Computed values

## CaMnSn$_{2}$Br$_{8}$ (P2/m)
r²SCAN+U+rVV10 results
mean atomic volume: 32 Å^3/atom